crystal, symmetry, theory, E_f [eV/atom]
CuMnO2, "C2/m, #12", r2SCAN+U, -1.5